DFT results

When rhombohedral Ra4CoRe2O12 (space group No. 166) is calculated with r2SCAN+U, the enthalpy of formation is -2.5 eV/atom.
When orthorhombic Ba2SiS (space group No. 63) is calculated with r2SCAN+rVV10, the enthalpy of formation is -1.5 eV/atom.
When rhombohedral Rb6RuF12 (space group No. 148) is calculated with r²SCAN, the enthalpy of formation is -2.5 eV/atom.
We ran r2SCAN+rVV10 on Ba2YS3 (space group P-3m1) and found that its enthalpy of formation is -2.4 eV/atom.
We ran r2SCAN+rVV10 on rhombohedral Y8Si3PTe4 (space group No. 166) and found that its enthalpy of formation is -1.5 eV/atom.
When Mg3Ag4In (space group R-3m) is calculated with r²SCAN, the enthalpy of formation is -0.2 eV/atom.
When YScRhPt (space group P4mm) is calculated with r²SCAN, the enthalpy of formation is -1.1 eV/atom.
We ran r²SCAN on orthorhombic DyCoSi (space group No. 62) and found that its enthalpy of formation is -0.7 eV/atom.
We ran r²SCAN on orthorhombic U3Ga5 (space group No. 63) and found that its enthalpy of formation is -0.3 eV/atom.
We ran r²SCAN on tetragonal HfAgZn4 (space group No. 123) and found that its enthalpy of formation is -0.1 eV/atom.
When orthorhombic InCrF5 (space group No. 71) is calculated with r2SCAN+U, the enthalpy of formation is -2.7 eV/atom.
When cubic Pd21Sn2P6 (space group No. 225) is calculated with r²SCAN, the enthalpy of formation is -0.5 eV/atom.
We ran r2SCAN+U on monoclinic Na2Cu2PoO6 (space group No. 12) and found that its enthalpy of formation is -1.2 eV/atom.
We ran r2SCAN+rVV10 on monoclinic Sb2TeS2 (space group No. 12) and found that its enthalpy of formation is -0.1 eV/atom.
When C8H5FeNO2S (space group P-1) is calculated with r2SCAN+rVV10, the enthalpy of formation is -0.1 eV/atom.
We ran r2SCAN+rVV10 on YbIF (space group P-62m) and found that its enthalpy of formation is -2.6 eV/atom.
When monoclinic Cs2YPuS4 (space group No. 10) is calculated with r2SCAN+rVV10, the enthalpy of formation is -2.1 eV/atom.
When orthorhombic La3Cu2Sn3 (space group No. 63) is calculated with r²SCAN, the enthalpy of formation is -0.7 eV/atom.
We ran r²SCAN on hexagonal Y3Mg3CuAuGa (space group No. 174) and found that its enthalpy of formation is -0.5 eV/atom.
When Pt2AgSi4 (space group R-3m) is calculated with r²SCAN, the enthalpy of formation is -0.3 eV/atom.
When orthorhombic Li5CrBr8 (space group No. 65) is calculated with r2SCAN+U, the enthalpy of formation is -1.5 eV/atom.
We ran r2SCAN+U on Ba2NdWO6 (space group C2/m) and found that its enthalpy of formation is -3.1 eV/atom.
When Sr4CaYCu4Co2O14 (space group C2/m) is calculated with r2SCAN+U, the enthalpy of formation is -2.1 eV/atom.
We ran r²SCAN on tetragonal BaMgGa (space group No. 129) and found that its enthalpy of formation is -0.4 eV/atom.